Calculated properties

Ba3AsN (space group C2/m), electrons
functional: HSE06 + SOC
absolute Seebeck coefficient S(T = 300 K) at doping level N = 1e+18 cm⁻³: -431 μV/K
absolute Seebeck coefficient S(T = 300 K) at doping level N = 1e+19 cm⁻³: -250 μV/K
absolute Seebeck coefficient S(T = 300 K) at doping level N = 1e+20 cm⁻³: -124 μV/K
absolute Seebeck coefficient S(T = 300 K) at doping level N = 1e+21 cm⁻³: -42 μV/K

tetragonal NiPdPtCu (space group I-4m2)
functional: r²SCAN + SOC
Cu orbital moment for magnetization along the a axis: -0.004 μ_B

tetragonal SrRhPdSb2 (space group P4/nmm)
functional: r2SCAN
G: 27.2 GPa
Young's modulus of elasticity: 74.2 GPa
universal anisotropy: 0.06

tetragonal CaIr4Ge6 (space group I-42m), 193Ir Mössbauer resonance
functional: r2SCAN
Ir quadrupole splitting: 1.50 mm/s
Vzz at the Ir nucleus: 9.67 ×10²¹ V/m²
ηQ(Ir): 0.17

cubic NiPdPtGa (space group F-43m)
functional: r²SCAN + SOC
MAE/V: 0.13 MJ/m³
E_MAE: 0.042 meV per magnetic atom

tetragonal Nb9O21(PO4) (space group I-4), Nb interstitial
functional: r²SCAN with HSE06 band edges
remark: further charges may be stable; By its imaginary polar vibration the perfect crystal would distort at 0 K, and these numbers are for the undistorted form
number of unpaired spins in charge state +3: 2

trigonal Sr2Au6In (space group P-3m1)
functional: r2SCAN
Vzz at the Au nucleus: -9.76 ×10²¹ V/m²
ηQ(Au): 0.37

RhPd5Pt6 (space group Immm)
functional: r²SCAN + SOC
orbital moment μL of Rh for b-axis magnetisation: 0.073 μ_B
Rh orbital moment for magnetization along the a axis: 0.047 μ_B

tetragonal SrLa2Ta2N6 (space group I4/mmm)
functional: GW (G0W0 from r²SCAN)
calculated band gap: 0.67 eV

orthorhombic La7Ni2S2 (space group Imm2)
functional: r2SCAN
D(EF): 0.59 per eV per atom
unrenormalised electronic heat capacity coefficient: 15.4 mJ/(mol K²)

a-O0.6667Ti0.3333, interstitial Pt atom, site average
functional: HSE06
remark: this method missed its lab check; a learned potential made the glass
vertical transition level (+3 → +2) relative to the valence band maximum: 2.75 eV
unrelaxed charge transition level, energy below E_CBM, +3 → +2 in the +3 geometry: 1.49 eV
vertical transition level (+2 → +3) relative to the valence band maximum: 0.28 eV
unrelaxed charge transition level, energy below E_CBM, +2 → +3 in the +2 geometry: 3.96 eV
vertical transition level (+1 → +2) relative to the valence band maximum: 1.65 eV
unrelaxed charge transition level, energy below E_CBM, +1 → +2 in the +1 geometry: 2.59 eV

monoclinic Y2Fe2Si2B (space group C2/m)
functional: r²SCAN + SOC
MAE/V: 0.12 MJ/m³
E_MAE: 0.042 meV per magnetic atom